{"formula": "Sc2Al3Ge2", "case": "(100) film, about 10 Å thick (on the ordered crystal's own axes), with Ga for the outermost Al", "xc": "HSE06", "D(E) averaged from about 0.2 eV below to about 0.2 eV above EF [states/eV per atom]": 0.396}
{"formula": "WRhPt", "sg": "I4mm", "case": "(110) surface, 5.8 Å film", "xc": "PBEsol", "D(E) averaged from about 0.2 eV below to about 0.2 eV above EF [states/eV per atom]": 0.987}
{"formula": "orthorhombic InAg₂Mg₈(010) surface", "sg": "Imm2, #44", "case": "14.2 Å thin film", "xc": "WC", "remark": "doubtful", "D(E) averaged from about 0.2 eV below to about 0.2 eV above EF [states/eV per atom]": 0.465}
{"formula": "hexagonal GaAu₂Mg", "sg": "P6₃/mmc, #194", "xc": "r2SCAN", "D(E) averaged from about 0.2 eV below to about 0.2 eV above EF [states/eV per atom]": 0.206}
{"formula": "tetragonal CuPt(001) surface", "sg": "I4₁/amd, #141", "case": "3.8 Å thin film", "xc": "WC", "D(E) averaged from about 0.2 eV below to about 0.2 eV above EF [states/eV per atom]": 1.248}
{"formula": "orthorhombic MoZrGe(100) surface", "sg": "Pnma, #62", "case": "14.0 Å thin film", "xc": "HSE06", "D(E) averaged from about 0.2 eV below to about 0.2 eV above EF [states/eV per atom]": 0.416}
{"formula": "trigonal Ru₆Nb₂TaTi₃(101̄0) surface", "sg": "P3̄m1, #164", "case": "11.4 Å thin film", "xc": "r2SCAN", "D(E) averaged from about 0.2 eV below to about 0.2 eV above EF [states/eV per atom]": 0.691}
{"formula": "rhombohedral Co₃Fe₄", "sg": "R3̄m, #166", "xc": "LDA", "D(E) averaged from about 0.2 eV below to about 0.2 eV above EF [states/eV per atom]": 0.837, "degree of spin polarisation around EF [%]": -60.50, "maximum site-projected spin moment [μ_B]": 2.631}
{"formula": "tetragonal Sn₃Y₅(101) surface", "sg": "I4/mcm, #140", "case": "5.4 Å thin film", "xc": "LDA", "D(E) averaged from about 0.2 eV below to about 0.2 eV above EF [states/eV per atom]": 1.175}
{"formula": "TiRuAgAl", "sg": "I-4m2", "case": "(100) surface, 3.7 Å film", "xc": "r2SCAN+rVV10", "remark": "doubtful", "D(E) averaged from about 0.2 eV below to about 0.2 eV above EF [states/eV per atom]": 0.475}
{"formula": "tetragonal BiTi₃(101) surface", "sg": "I4/mcm, #140", "case": "11.8 Å thin film", "xc": "r2SCAN+D3(BJ)+SOC", "D(E) averaged from about 0.2 eV below to about 0.2 eV above EF [states/eV per atom]": 0.983}
{"formula": "tetragonal Cu₅Rh(110) surface", "sg": "P4/mmm, #123", "case": "11.0 Å thin film", "xc": "HSE06", "D(E) averaged from about 0.2 eV below to about 0.2 eV above EF [states/eV per atom]": 0.389}
{"formula": "Zn₂AgPt₂", "case": "(100) slab, thickness ≈ 7 Å, indices referred to the ordered cell, Ni substituted for the outermost Pt", "xc": "PBEsol", "D(E) averaged from about 0.2 eV below to about 0.2 eV above EF [states/eV per atom]": 0.441}
{"formula": "ZrTiPdIn", "sg": "P4mm", "case": "(110) surface, 10.6 Å film", "xc": "r2SCAN", "D(E) averaged from about 0.2 eV below to about 0.2 eV above EF [states/eV per atom]": 0.876}
{"formula": "hexagonal Bi₃Se₃O(0001) surface", "sg": "P6₃/m, #176", "case": "6.0 Å thin film", "xc": "r2SCAN", "D(E) averaged from about 0.2 eV below to about 0.2 eV above EF [states/eV per atom]": 0.499}
{"formula": "monoclinic GaPt₂Zr₂(100) surface", "sg": "C2/c, #15", "case": "13.3 Å thin film", "xc": "HSEsol", "D(E) averaged from about 0.2 eV below to about 0.2 eV above EF [states/eV per atom]": 0.532}
{"formula": "Sr2FeO3", "sg": "Immm", "case": "(001) surface, 12.4 Å film", "xc": "PBEsol", "D(E) averaged from about 0.2 eV below to about 0.2 eV above EF [states/eV per atom]": 0.463, "degree of spin polarisation around EF [%]": -76.93, "maximum site-projected spin moment [μ_B]": 2.332}
{"formula": "orthorhombic Sn₃ScMg₂(100) surface", "sg": "Cmmm, #65", "case": "9.0 Å thin film", "xc": "r2SCAN", "D(E) averaged from about 0.2 eV below to about 0.2 eV above EF [states/eV per atom]": 0.499}
{"formula": "ZrTiSn", "sg": "P-62m", "xc": "PBEsol", "D(E) averaged from about 0.2 eV below to about 0.2 eV above EF [states/eV per atom]": 0.637, "VRH shear modulus G [GPa]": 57.06, "Young's modulus (Voigt–Reuss–Hill average) [GPa]": 147.9, "elastic modulus C11 [GPa]": 197.9, "elastic modulus C12 [GPa]": 82.20, "elastic modulus C13 [GPa]": 97.58}
{"formula": "Ni5Ge", "sg": "C2/m", "case": "(100) surface, 14.7 Å film", "xc": "r2SCAN+rVV10", "D(E) averaged from about 0.2 eV below to about 0.2 eV above EF [states/eV per atom]": 0.916, "degree of spin polarisation around EF [%]": -51.25, "maximum site-projected spin moment [μ_B]": 0.618}
{"formula": "orthorhombic Au₂NiLa(001) surface", "sg": "Cmcm, #63", "case": "15.0 Å thin film", "xc": "vdW-DF-C09", "D(E) averaged from about 0.2 eV below to about 0.2 eV above EF [states/eV per atom]": 0.484}
{"formula": "AgCu8", "sg": "R-3", "xc": "PBEsol", "D(E) averaged from about 0.2 eV below to about 0.2 eV above EF [states/eV per atom]": 0.301, "VRH shear modulus G [GPa]": 47.05, "Young's modulus (Voigt–Reuss–Hill average) [GPa]": 128.6, "elastic modulus C11 [GPa]": 239.4, "elastic modulus C12 [GPa]": 125.7, "elastic modulus C13 [GPa]": 111.8}
{"formula": "orthorhombic In₂Pd(010) surface", "sg": "Fddd, #70", "case": "7.4 Å thin film", "xc": "WC", "D(E) averaged from about 0.2 eV below to about 0.2 eV above EF [states/eV per atom]": 0.439}
{"formula": "hexagonal RhSrAs", "sg": "P6₃/mmc, #194", "xc": "r2SCAN", "D(E) averaged from about 0.2 eV below to about 0.2 eV above EF [states/eV per atom]": 0.849}